Relaxed structures from a DFT study of interstitial F at the threading edge (a-type) dislocation in GaN (P63mc)

They can include metastable forms and reference structures, such as a clean host or a free molecule. Learned potentials proposed many of the starting structures, and made any amorphous part.

The defect in the dipole's cell (FGa340N340, charge +1, net moment 2 μB), relaxed in r2SCAN:
681
Lattice="27.1075 0 -0.0001 1.6682 27.6389 -0.0003 0 0 10.3674" pbc="T T T"
Ga 19.442 0.169 0
Ga 22.802 0.178 0.001
Ga 16.038 0.342 0.001
Ga 26.221 0.369 0.004
Ga 12.644 0.545 0.001
Ga 2.521 0.558 0.003
Ga 5.911 0.711 0.002
Ga 9.265 0.709 0.001
Ga 0.718 3.101 0
Ga 4.137 3.299 0
Ga 7.597 3.472 0.002
Ga 4.566 17.337 -0.001
Ga 15.375 19.971 0
Ga 2.967 20.054 0.001
Ga 12.305 20.107 0
Ga 6.072 20.154 0
Ga 9.195 20.171 0
Ga 25.048 22.501 0.001
Ga 28.289 22.717 0
Ga 4.398 22.853 0
Ga 7.616 22.917 0
Ga 10.827 22.901 -0.001
Ga 22.803 25.003 0.01
Ga 26.306 25.273 0.007
Ga 15.877 25.426 -0.001
Ga 2.597 25.467 0.003
Ga 5.94 25.603 0.001
Ga 9.243 25.646 0
Ga 12.542 25.583 -0.001
Ga 21.264 19.38 0.071
N 18.031 8.448 1.946
N 21.156 8.387 1.946
N 24.289 8.414 1.946
N 27.403 8.534 1.945
N 14.94 8.589 1.944
N 3.335 8.75 1.938
N 11.923 8.803 1.934
N 6.159 9.157 1.892
N 9.11 9.192 1.887
N 19.641 11.206 1.938
N 22.701 11.178 1.937
N 16.609 11.343 1.939
N 25.753 11.268 1.938
N 1.652 11.47 1.937
N 13.617 11.546 1.936
N 4.584 11.782 1.924
N 10.685 11.825 1.921
N 7.63 11.926 1.918
N 21.18 13.96 1.927
N 24.204 13.999 1.93
N 18.176 14.095 1.933
N 27.197 14.194 1.934
N 15.195 14.304 1.936
N 3.055 14.468 1.933
N 12.221 14.525 1.933
N 6.094 14.63 1.931
N 9.176 14.647 1.931
N 22.687 16.715 1.912
N 19.718 16.825 1.921
N 25.662 16.897 1.928
N 16.756 17.061 1.934
N 1.518 17.18 1.937
N 13.764 17.257 1.938
N 4.556 17.35 1.938
N 7.637 17.417 1.938
N 10.72 17.384 1.938
N 21.26 19.603 1.915
N 24.103 19.551 1.906
N 18.37 19.796 1.924
N 27.018 19.887 1.936
N 15.373 19.986 1.94
N 2.964 20.063 1.943
N 12.306 20.117 1.943
N 6.07 20.158 1.944
N 9.195 20.176 1.944
N 20.38 22.479 1.893
N 19.442 0.135 1.971
N 22.792 0.144 1.972
N 16.05 0.298 1.966
N 26.215 0.33 1.967
N 2.518 0.523 1.965
N 12.65 0.511 1.965
N 5.911 0.689 1.97
N 9.266 0.689 1.97
N 17.817 2.917 1.963
N 21.125 2.867 1.963
N 24.443 2.914 1.964
N 0.717 3.068 1.964
N 14.458 3.071 1.963
N 4.137 3.266 1.968
N 11.051 3.28 1.968
N 7.597 3.464 1.982
N 19.515 5.627 1.956
N 22.763 5.617 1.956
N 16.254 5.714 1.958
N 26.037 5.689 1.958
N 2.261 5.849 1.963
N 12.941 5.882 1.962
N 5.683 6.12 1.975
N 9.527 6.16 1.973
N 25.035 22.5 1.956
N 17.256 22.628 1.957
N 28.277 22.707 1.954
N 4.393 22.842 1.953
N 14.04 22.798 1.953
N 7.614 22.909 1.953
N 10.829 22.894 1.953
N 22.785 24.961 1.987
N 19.292 25.156 1.967
N 26.299 25.231 1.971
N 2.594 25.434 1.963
N 15.884 25.392 1.962
N 5.938 25.582 1.961
N 9.243 25.63 1.962
N 12.545 25.563 1.961
Ga 19.463 2.002 2.592
Ga 22.788 2.007 2.592
Ga 16.104 2.147 2.592
Ga 26.167 2.165 2.595
Ga 2.466 2.356 2.597
Ga 12.711 2.35 2.595
Ga 5.895 2.541 2.6
Ga 9.294 2.544 2.599
Ga 21.136 4.716 2.591
Ga 17.865 4.766 2.59
Ga 24.413 4.76 2.591
Ga 0.63 4.9 2.593
Ga 14.558 4.91 2.59
Ga 4.023 5.094 2.6
Ga 11.173 5.114 2.596
Ga 7.588 5.321 2.636
Ga 19.575 7.47 2.591
Ga 22.731 7.46 2.591
Ga 25.885 7.528 2.592
Ga 16.437 7.555 2.591
Ga 1.9 7.668 2.594
Ga 13.341 7.703 2.591
Ga 4.929 7.875 2.594
Ga 10.336 7.91 2.59
Ga 21.164 10.223 2.589
Ga 24.253 10.25 2.59
Ga 18.085 10.286 2.59
Ga 15.047 10.432 2.589
Ga 27.318 10.371 2.591
Ga 3.222 10.587 2.59
Ga 12.053 10.642 2.587
Ga 6.141 10.95 2.59
Ga 9.137 10.978 2.588
Ga 19.644 13.033 2.586
Ga 22.703 13.002 2.586
Ga 25.754 13.096 2.588
Ga 16.625 13.182 2.586
Ga 1.652 13.307 2.588
Ga 13.639 13.389 2.586
Ga 4.615 13.595 2.59
Ga 10.669 13.636 2.589
Ga 7.639 13.725 2.59
Ga 21.176 15.771 2.578
Ga 24.221 15.813 2.582
Ga 18.172 15.925 2.58
Ga 27.222 16.022 2.588
Ga 15.2 16.145 2.585
Ga 3.083 16.294 2.59
Ga 6.112 16.447 2.591
Ga 12.209 16.351 2.589
Ga 9.171 16.464 2.59
Ga 22.652 18.519 2.561
Ga 19.771 18.66 2.554
Ga 25.657 18.703 2.591
Ga 16.815 18.896 2.586
Ga 1.492 19.013 2.59
Ga 13.802 19.09 2.589
Ga 4.542 19.177 2.591
Ga 7.637 19.243 2.59
Ga 10.735 19.212 2.59
Ga 18.785 21.571 2.569
Ga 26.764 21.7 2.595
Ga 15.591 21.807 2.584
Ga 2.825 21.886 2.591
Ga 12.405 21.945 2.588
Ga 6.022 21.987 2.59
Ga 9.216 22.006 2.589
Ga 20.985 24.203 2.596
Ga 24.647 24.292 2.608
Ga 17.508 24.443 2.585
Ga 28.065 24.522 2.594
Ga 14.167 24.628 2.588
Ga 4.303 24.671 2.591
Ga 7.6 24.743 2.59
Ga 10.876 24.729 2.59
Ga 22.785 26.871 2.594
Ga 19.374 27.017 2.589
Ga 26.221 27.065 2.597
Ga 15.965 27.225 2.592
Ga 2.527 27.262 2.595
Ga 5.914 27.42 2.594
Ga 12.589 27.404 2.592
Ga 9.254 27.473 2.593
Ga 7.645 8.436 2.717
Ga 23.846 21.227 2.695
N 21.137 4.728 4.549
N 17.867 4.78 4.549
N 24.413 4.778 4.549
N 14.562 4.93 4.55
N 16.443 7.55 4.536
N 19.577 7.468 4.538
N 22.73 7.46 4.538
N 25.882 7.528 4.537
N 1.89 7.663 4.532
N 13.356 7.692 4.53
N 4.907 7.856 4.524
N 10.366 7.886 4.519
N 7.65 8.148 4.511
N 21.163 10.212 4.532
N 24.258 10.239 4.532
N 18.08 10.271 4.532
N 15.039 10.411 4.531
N 27.328 10.355 4.531
N 3.236 10.568 4.528
N 12.044 10.621 4.526
N 6.159 10.905 4.507
N 9.124 10.936 4.504
N 19.634 13.013 4.524
N 22.708 12.985 4.524
N 25.773 13.075 4.526
N 16.608 13.156 4.527
N 1.672 13.287 4.528
N 13.623 13.365 4.528
N 4.635 13.569 4.521
N 10.654 13.61 4.52
N 7.642 13.701 4.517
N 21.173 15.742 4.513
N 24.246 15.781 4.514
N 18.15 15.892 4.517
N 27.235 16.008 4.526
N 15.189 16.124 4.528
N 3.098 16.273 4.528
N 12.198 16.331 4.528
N 6.119 16.431 4.527
N 9.168 16.448 4.527
N 22.708 18.438 4.472
N 19.727 18.591 4.482
N 25.633 18.71 4.52
N 16.826 18.884 4.529
N 1.486 18.999 4.533
N 13.805 19.075 4.534
N 4.542 19.167 4.535
N 7.637 19.234 4.535
N 10.735 19.201 4.535
N 23.564 21.33 4.522
N 18.845 21.584 4.527
N 26.703 21.705 4.549
N 15.618 21.806 4.544
N 2.807 21.889 4.546
N 12.416 21.946 4.544
N 6.017 21.99 4.544
N 9.219 22.008 4.544
N 19.461 2.021 4.557
N 22.791 2.03 4.558
N 16.102 2.176 4.554
N 26.168 2.198 4.555
N 2.467 2.39 4.559
N 12.711 2.38 4.558
N 5.897 2.566 4.569
N 9.294 2.566 4.568
N 0.627 4.925 4.551
N 4.023 5.125 4.561
N 11.176 5.141 4.559
N 7.596 5.334 4.594
N 20.974 24.218 4.556
N 24.623 24.326 4.571
N 17.526 24.466 4.555
N 28.051 24.542 4.558
N 14.175 24.643 4.552
N 4.298 24.69 4.553
N 10.879 24.742 4.551
N 7.601 24.758 4.551
N 22.782 26.889 4.57
N 19.372 27.052 4.555
N 26.218 27.099 4.561
N 2.525 27.294 4.557
N 15.968 27.254 4.556
N 5.915 27.446 4.558
N 12.589 27.427 4.558
N 9.255 27.494 4.558
Ga 19.444 0.172 5.187
Ga 22.803 0.181 5.186
Ga 16.038 0.343 5.185
Ga 26.219 0.366 5.188
Ga 12.646 0.542 5.185
Ga 2.52 0.555 5.187
Ga 5.911 0.709 5.186
Ga 9.265 0.707 5.185
Ga 17.815 2.943 5.182
Ga 21.127 2.889 5.182
Ga 24.448 2.942 5.183
Ga 0.718 3.1 5.184
Ga 14.456 3.103 5.181
Ga 4.137 3.298 5.184
Ga 11.05 3.311 5.182
Ga 7.597 3.471 5.185
Ga 19.517 5.636 5.179
Ga 22.764 5.629 5.179
Ga 16.259 5.724 5.177
Ga 26.034 5.703 5.178
Ga 2.253 5.861 5.176
Ga 12.947 5.891 5.172
Ga 5.684 6.139 5.173
Ga 9.52 6.182 5.169
Ga 18.033 8.439 5.18
Ga 21.156 8.382 5.18
Ga 24.289 8.409 5.181
Ga 27.4 8.524 5.182
Ga 14.946 8.574 5.18
Ga 3.328 8.733 5.182
Ga 11.934 8.784 5.179
Ga 6.192 9.108 5.166
Ga 9.085 9.144 5.162
Ga 19.636 11.19 5.18
Ga 22.704 11.163 5.181
Ga 16.601 11.323 5.179
Ga 25.762 11.251 5.181
Ga 1.662 11.453 5.18
Ga 13.61 11.525 5.178
Ga 4.605 11.758 5.177
Ga 10.669 11.801 5.176
Ga 7.633 11.907 5.176
Ga 21.177 13.934 5.179
Ga 24.219 13.972 5.18
Ga 18.161 14.065 5.179
Ga 27.214 14.178 5.179
Ga 15.181 14.281 5.178
Ga 3.075 14.447 5.18
Ga 12.205 14.504 5.18
Ga 6.104 14.616 5.18
Ga 9.171 14.634 5.18
Ga 22.706 16.657 5.18
Ga 19.699 16.765 5.178
Ga 25.669 16.892 5.178
Ga 16.747 17.037 5.179
Ga 1.532 17.162 5.181
Ga 13.754 17.237 5.182
Ga 4.564 17.337 5.183
Ga 7.638 17.407 5.182
Ga 10.714 17.371 5.182
Ga 24.055 19.596 5.161
Ga 18.404 19.766 5.193
Ga 27.003 19.873 5.184
Ga 15.384 19.968 5.186
Ga 2.958 20.053 5.185
Ga 12.309 20.107 5.184
Ga 6.069 20.153 5.184
Ga 9.195 20.171 5.184
Ga 24.948 22.483 5.166
Ga 17.27 22.636 5.187
Ga 28.249 22.708 5.18
Ga 14.051 22.803 5.183
Ga 4.385 22.851 5.183
Ga 7.614 22.916 5.183
Ga 10.833 22.9 5.183
Ga 22.81 25.015 5.205
Ga 19.263 25.233 5.196
Ga 26.298 25.264 5.194
Ga 15.881 25.418 5.186
Ga 2.591 25.461 5.187
Ga 5.938 25.601 5.185
Ga 9.244 25.645 5.184
Ga 12.545 25.58 5.184
Ga 21.264 19.255 5.284
Ga 20.367 22.536 5.267
N 16.043 0.31 7.149
N 2.518 0.523 7.149
N 12.648 0.513 7.148
N 17.816 2.92 7.147
N 21.125 2.869 7.146
N 24.443 2.915 7.147
N 0.717 3.068 7.147
N 14.456 3.075 7.146
N 19.515 5.627 7.14
N 22.763 5.618 7.14
N 16.254 5.715 7.141
N 26.037 5.689 7.142
N 2.261 5.849 7.146
N 12.94 5.883 7.145
N 18.031 8.448 7.129
N 21.156 8.387 7.13
N 24.29 8.415 7.13
N 27.403 8.534 7.129
N 14.939 8.589 7.128
N 3.335 8.75 7.121
N 11.923 8.803 7.118
N 6.159 9.157 7.076
N 9.11 9.193 7.071
N 19.641 11.206 7.121
N 22.701 11.178 7.121
N 16.608 11.343 7.122
N 25.753 11.267 7.122
N 1.652 11.47 7.12
N 13.617 11.547 7.12
N 4.584 11.782 7.108
N 10.685 11.826 7.105
N 7.63 11.926 7.102
N 21.181 13.96 7.111
N 24.205 13.997 7.113
N 18.175 14.092 7.116
N 27.197 14.195 7.117
N 15.195 14.305 7.12
N 3.055 14.468 7.117
N 12.22 14.526 7.116
N 6.094 14.63 7.115
N 9.176 14.647 7.115
N 22.693 16.711 7.1
N 19.712 16.817 7.105
N 25.661 16.898 7.11
N 16.757 17.062 7.119
N 1.518 17.181 7.121
N 13.764 17.258 7.121
N 4.556 17.35 7.122
N 7.637 17.417 7.122
N 10.72 17.384 7.122
N 21.261 19.531 7.075
N 24.1 19.559 7.075
N 18.379 19.802 7.117
N 27.018 19.89 7.124
N 15.375 19.987 7.124
N 2.964 20.063 7.126
N 12.306 20.116 7.127
N 6.07 20.158 7.128
N 9.195 20.176 7.128
N 20.407 22.473 7.108
N 25.035 22.505 7.112
N 17.257 22.628 7.13
N 28.278 22.708 7.13
N 4.394 22.843 7.135
N 14.041 22.799 7.134
N 7.615 22.909 7.136
N 10.829 22.895 7.135
N 2.594 25.435 7.146
N 15.882 25.394 7.145
N 5.938 25.582 7.145
N 9.243 25.63 7.145
N 12.545 25.563 7.144
N 19.441 0.141 7.156
N 22.792 0.145 7.156
N 26.215 0.33 7.15
N 5.911 0.689 7.153
N 9.265 0.689 7.153
N 4.137 3.266 7.152
N 11.05 3.281 7.151
N 7.597 3.465 7.165
N 5.683 6.12 7.159
N 9.526 6.16 7.157
N 22.784 24.966 7.177
N 19.277 25.191 7.155
N 26.299 25.231 7.156
Ga 19.463 2.005 7.776
Ga 22.788 2.008 7.776
Ga 16.101 2.153 7.776
Ga 26.167 2.165 7.778
Ga 2.466 2.356 7.781
Ga 12.71 2.352 7.778
Ga 5.895 2.541 7.784
Ga 9.294 2.544 7.782
Ga 21.136 4.717 7.774
Ga 17.865 4.768 7.774
Ga 24.413 4.76 7.775
Ga 0.63 4.9 7.777
Ga 14.557 4.912 7.774
Ga 4.023 5.094 7.784
Ga 11.173 5.115 7.78
Ga 7.588 5.321 7.82
Ga 19.575 7.471 7.774
Ga 22.731 7.46 7.775
Ga 25.886 7.528 7.776
Ga 16.436 7.556 7.774
Ga 1.901 7.668 7.777
Ga 13.34 7.704 7.775
Ga 4.929 7.875 7.778
Ga 10.336 7.91 7.774
Ga 21.164 10.223 7.773
Ga 24.253 10.25 7.774
Ga 18.085 10.286 7.774
Ga 15.046 10.431 7.773
Ga 27.318 10.371 7.775
Ga 3.222 10.587 7.773
Ga 12.053 10.642 7.771
Ga 6.141 10.95 7.774
Ga 9.137 10.978 7.772
Ga 19.644 13.033 7.771
Ga 22.703 13.001 7.771
Ga 25.755 13.095 7.772
Ga 16.624 13.18 7.771
Ga 1.652 13.307 7.771
Ga 13.639 13.39 7.77
Ga 4.615 13.595 7.774
Ga 10.669 13.636 7.773
Ga 7.639 13.725 7.774
Ga 21.176 15.772 7.765
Ga 24.226 15.809 7.771
Ga 18.169 15.92 7.768
Ga 27.222 16.023 7.771
Ga 15.2 16.146 7.77
Ga 3.083 16.294 7.774
Ga 6.112 16.447 7.775
Ga 12.209 16.351 7.773
Ga 9.171 16.464 7.774
Ga 22.671 18.515 7.77
Ga 19.763 18.65 7.767
Ga 25.655 18.705 7.773
Ga 16.817 18.9 7.771
Ga 1.493 19.014 7.776
Ga 13.803 19.09 7.773
Ga 4.542 19.177 7.775
Ga 7.637 19.243 7.774
Ga 10.735 19.212 7.774
Ga 18.808 21.593 7.763
Ga 26.768 21.707 7.777
Ga 15.594 21.81 7.766
Ga 2.826 21.887 7.772
Ga 12.405 21.946 7.77
Ga 6.022 21.987 7.772
Ga 9.216 22.006 7.772
Ga 20.96 24.187 7.779
Ga 24.644 24.289 7.792
Ga 17.51 24.446 7.768
Ga 28.066 24.522 7.777
Ga 14.166 24.629 7.771
Ga 4.303 24.671 7.774
Ga 7.6 24.743 7.774
Ga 10.875 24.729 7.773
Ga 22.782 26.87 7.779
Ga 19.368 27.03 7.777
Ga 26.22 27.065 7.779
Ga 15.964 27.228 7.775
Ga 2.527 27.263 7.778
Ga 5.914 27.42 7.777
Ga 12.588 27.405 7.775
Ga 9.254 27.473 7.777
Ga 7.644 8.436 7.9
Ga 23.89 21.228 7.901
F 21.287 21.068 9.587
N 19.462 2.02 9.742
N 22.791 2.029 9.742
N 16.101 2.177 9.739
N 26.169 2.2 9.739
N 2.468 2.392 9.743
N 12.71 2.383 9.742
N 21.137 4.728 9.733
N 17.867 4.78 9.733
N 24.413 4.778 9.733
N 0.627 4.926 9.735
N 14.562 4.931 9.734
N 4.023 5.126 9.745
N 11.176 5.142 9.743
N 16.443 7.55 9.72
N 19.577 7.468 9.722
N 22.73 7.46 9.722
N 25.882 7.528 9.721
N 1.89 7.663 9.716
N 13.356 7.692 9.714
N 4.907 7.856 9.707
N 10.366 7.886 9.703
N 7.65 8.148 9.695
N 21.163 10.212 9.715
N 24.258 10.239 9.716
N 18.08 10.271 9.715
N 15.039 10.41 9.715
N 27.328 10.354 9.715
N 3.237 10.567 9.712
N 12.044 10.62 9.71
N 6.16 10.904 9.691
N 9.124 10.935 9.688
N 19.635 13.014 9.708
N 22.707 12.986 9.708
N 25.772 13.075 9.71
N 16.609 13.156 9.711
N 1.674 13.283 9.711
N 13.623 13.365 9.712
N 4.636 13.568 9.705
N 10.654 13.61 9.704
N 7.642 13.701 9.701
N 21.172 15.746 9.696
N 24.244 15.782 9.701
N 18.151 15.89 9.704
N 27.242 15.998 9.708
N 15.187 16.122 9.712
N 3.101 16.272 9.712
N 12.197 16.33 9.712
N 6.12 16.43 9.711
N 9.168 16.447 9.71
N 22.706 18.455 9.678
N 19.726 18.589 9.689
N 25.662 18.686 9.701
N 16.811 18.879 9.711
N 1.499 18.996 9.717
N 13.798 19.074 9.718
N 4.548 19.166 9.718
N 7.638 19.234 9.718
N 10.733 19.2 9.718
N 23.803 21.303 9.712
N 18.711 21.616 9.72
N 26.776 21.714 9.732
N 15.576 21.81 9.726
N 2.833 21.89 9.728
N 12.402 21.946 9.727
N 6.024 21.99 9.727
N 9.217 22.008 9.727
N 20.948 24.223 9.746
N 17.51 24.479 9.74
N 28.062 24.548 9.742
N 14.169 24.648 9.736
N 4.302 24.692 9.737
N 10.877 24.744 9.735
N 7.601 24.759 9.735
N 19.369 27.055 9.744
N 26.222 27.105 9.743
N 2.528 27.299 9.741
N 15.964 27.261 9.739
N 5.916 27.448 9.742
N 12.588 27.43 9.741
N 9.255 27.495 9.742
N 5.898 2.568 9.752
N 9.293 2.568 9.752
N 7.595 5.335 9.778
N 24.64 24.329 9.757
N 22.782 26.884 9.755
Ga 6.193 9.108 10.35
Ga 9.085 9.144 10.346
Ga 20.35 22.477 10.346
Ga 17.815 2.943 10.365
Ga 21.127 2.889 10.366
Ga 24.447 2.942 10.366
Ga 14.455 3.103 10.365
Ga 11.05 3.312 10.365
Ga 19.517 5.636 10.363
Ga 22.763 5.628 10.363
Ga 16.259 5.724 10.36
Ga 26.033 5.703 10.362
Ga 2.254 5.862 10.36
Ga 12.947 5.891 10.356
Ga 5.684 6.139 10.357
Ga 9.52 6.182 10.353
Ga 18.033 8.439 10.364
Ga 21.156 8.382 10.364
Ga 24.288 8.409 10.364
Ga 27.399 8.523 10.365
Ga 14.946 8.574 10.364
Ga 3.329 8.733 10.366
Ga 11.934 8.784 10.363
Ga 19.637 11.191 10.364
Ga 22.703 11.164 10.364
Ga 16.601 11.323 10.363
Ga 25.761 11.251 10.365
Ga 1.663 11.451 10.364
Ga 13.61 11.525 10.361
Ga 4.605 11.757 10.361
Ga 10.669 11.801 10.36
Ga 7.633 11.907 10.359
Ga 21.177 13.94 10.361
Ga 24.217 13.974 10.364
Ga 18.162 14.067 10.362
Ga 27.216 14.173 10.363
Ga 15.181 14.281 10.361
Ga 3.076 14.446 10.363
Ga 12.205 14.504 10.363
Ga 6.105 14.616 10.364
Ga 9.171 14.633 10.363
Ga 22.7 16.676 10.358
Ga 19.701 16.781 10.358
Ga 25.678 16.88 10.362
Ga 16.746 17.037 10.361
Ga 1.534 17.16 10.364
Ga 13.753 17.237 10.365
Ga 7.639 17.407 10.366
Ga 10.714 17.371 10.366
Ga 24.094 19.575 10.355
Ga 18.386 19.779 10.357
Ga 27.017 19.875 10.361
Ga 17.22 22.647 10.366
Ga 14.031 22.806 10.366
Ga 19.269 25.222 10.364
